First-principles data

FrAgF₆ in R-3m, #166
functional: r²SCAN shifted to the HSE06 gap + spin-orbit coupling
real part of the refractive index at 589 nm with the electric field perpendicular to c: 1.98
refractive index nc at 589 nm: 1.86

Li₂Mo₄O₁₃ in P-1, #2
functional: r²SCAN shifted to the HSE06 gap
refractive index for 589 nm light polarised at an angle of 5° to the a-axis: 2.14
refractive index (589 nm, 30° from c): 2.19
real part of the refractive index at 589 nm with the electric field 28° off the b axis: 2.22

SrPr₂Sc₂O₇ in I4/mmm, #139
functional: r²SCAN shifted to the HSE06 gap
real part of the refractive index at 589 nm with the electric field perpendicular to c: 2.04
refractive index nc at 589 nm: 2.08

Ag(BF₄)₂ in C2/m, #12
functional: r²SCAN+rVV10 shifted to the HSE06 gap
refractive index nb at 589 nm: 1.45
refractive index for 589 nm light polarised at an angle of 21° to the a-axis: 1.54
refractive index (589 nm, 41° from c): 1.82

K₂BaHgCl₆ in R3, #146
functional: r²SCAN+rVV10 shifted to the HSE06 gap
real part of the refractive index at 589 nm with the electric field perpendicular to c: 1.73
refractive index nc at 589 nm: 1.71

AgAsS₂ in Cc, #9
functional: r²SCAN shifted to the HSE06 gap
refractive index for 589 nm light polarised at an angle of 13° to the a-axis: 3.08
refractive index (589 nm, 12° from c): 3.50
refractive index nb at 589 nm: 3.61
lab value: AgAsS2 (trechmannite, R-3): refractive index 2.6 (single crystal, at 589 nm, in the basal plane)

In₂Se₅ in C2/c, #15
functional: r²SCAN+rVV10 shifted to the HSE06 gap
index of refraction at 589 nm approximately perpendicular to the bc-plane: 3.12
refractive index nb at 589 nm: 3.25
refractive index (589 nm, 8° from c): 3.35

C₁₈H₂₀N₆O₁₀ in C2, #5
functional: r²SCAN+rVV10 shifted to the HSE06 gap
refractive index (589 nm, 3° from c): 1.63
refractive index nb at 589 nm: 1.95
index of refraction at 589 nm approximately perpendicular to the bc-plane: 2.43

CaY2Se4 in Pnma
functional: r²SCAN+rVV10 shifted to the HSE06 gap
index of refraction along a at a wavelength of 589 nm: 2.72
refractive index nb at 589 nm: 2.75
refractive index nc at 589 nm: 2.65

Sr₆YCr(BO₃)₆ in R-3, #148
functional: r²SCAN+U shifted to the HSE06 gap
real part of the refractive index at 589 nm with the electric field perpendicular to c: 1.74
refractive index nc at 589 nm: 1.76

chalcopyrite MgGeP₂
functional: r²SCAN shifted to the HSE06 gap
real part of the refractive index at 589 nm with the electric field perpendicular to c: 3.18
refractive index nc at 589 nm: 3.28

MgHgSn2As4 in I-4
functional: r²SCAN+rVV10 shifted to the HSE06 gap
real part of the refractive index at 589 nm with the electric field perpendicular to c: 4.62
refractive index nc at 589 nm: 4.32

PaPuO4 in I41/amd
functional: r²SCAN shifted to the HSE06 gap
real part of the refractive index at 589 nm with the electric field perpendicular to c: 3.23
refractive index nc at 589 nm: 2.91

Ba₆ZnCo₅Si₆O₂₄ in P1, #1
functional: r²SCAN+U shifted to the HSE06 gap
index of refraction along a at a wavelength of 589 nm: 1.75
refractive index n for 589 nm light polarised almost normal to the a–b plane: 1.76
real part of the refractive index at 589 nm with the electric field 9° off the b axis: 1.76

CaGe2P2 in P42mc
functional: r²SCAN shifted to the HSE06 gap
real part of the refractive index at 589 nm with the electric field perpendicular to c: 4.25
refractive index nc at 589 nm: 3.83

KNd(CO₃)₂ in Pmn2₁, #31
functional: r²SCAN shifted to the HSE06 gap
index of refraction along a at a wavelength of 589 nm: 1.68
refractive index nb at 589 nm: 1.68
refractive index nc at 589 nm: 1.64

RaSrPo2 in R-3m
functional: r²SCAN+rVV10 shifted to the HSE06 gap
real part of the refractive index at 589 nm with the electric field perpendicular to c: 2.85
refractive index nc at 589 nm: 2.90

Sm₂US₅ in Pnma, #62
functional: r²SCAN shifted to the HSE06 gap
index of refraction along a at a wavelength of 589 nm: 2.89
refractive index nb at 589 nm: 2.99
refractive index nc at 589 nm: 2.94

CePI in C2/m, #12
functional: r²SCAN+rVV10 shifted to the HSE06 gap
RI (λ = 589 nm, ⊥ ab plane): 2.61
real part of the refractive index at 589 nm with the electric field 13° off the b axis: 3.54
refractive index for 589 nm light polarised at an angle of 13° to the a-axis: 3.67

CaYbBr₄ in C2/m, #12
functional: r²SCAN shifted to the HSE06 gap + spin-orbit coupling
refractive index at 589 nm normal to the bc plane: 1.76
refractive index nb at 589 nm: 1.91
refractive index nc at 589 nm: 1.92

Rb₂WCl₄F₂ in C2/m, #12
functional: r²SCAN+U+rVV10 shifted to the HSE06 gap
refractive index for 589 nm light polarised at an angle of 49° to the a-axis: 1.73
refractive index (589 nm, 39° from c): 1.86
principal refractive index at 589 nm approximately along b*: 1.90

Cs₄Cu₃F₁₀ in C2, #5
functional: r²SCAN shifted to the HSE06 gap
refractive index (589 nm, 27° from c): 1.52
refractive index for 589 nm light polarised at an angle of 54° to the a-axis: 1.54
refractive index nb at 589 nm: 1.56

C₁₆H₁₆Cl₂GaNO₃ in P-1, #2
functional: r²SCAN+rVV10 shifted to the HSE06 gap
refractive index for 589 nm light polarised at an angle of 26° to the a-axis: 1.63
real part of the refractive index at 589 nm with the electric field 57° off the b axis: 2.00
real part of the refractive index at 589 nm with the electric field 37° off the b axis: 2.36

NaAuS in Ccce, #68
functional: r²SCAN shifted to the HSE06 gap
index of refraction along a at a wavelength of 589 nm: 2.36
refractive index nb at 589 nm: 2.46
refractive index nc at 589 nm: 2.41